Calculated properties

| Formula | Symmetry | Theory | Remark | Onset of direct absorption at 1 per μm [eV] | Calculated onset above band gap [eV] | Onset of direct absorption at 10 per μm [eV] | Direct absorption at 589 nm [per μm] | Efficiency of an ideal solar cell 0.5 μm thick by direct absorption [%] |
|---|---|---|---|---|---|---|---|---|
| monoclinic RbPaOSe2 | P21/m | r2SCAN+rVV10 shifted to the HSE06 gap | - | 3.21 | 0.09 | 3.28 | 0.00 | 2.9 |
| NaTlZnCl4 | P21/m | r2SCAN+rVV10 shifted to the HSE06 gap | - | 5.43 | 0.19 | 5.64 | 0.00 | 0.0 |
| trigonal FrPdIO6 | P312 | r2SCAN shifted to the HSE06 gap | - | 3.32 | 0.04 | 3.58 | 0.00 | 2.1 |
| rhombohedral NaSmS2 | R-3m | r2SCAN shifted to the HSE06 gap | 4f levels left out | 3.85 | 0.74 | 3.89 | 0.00 | 0.1 |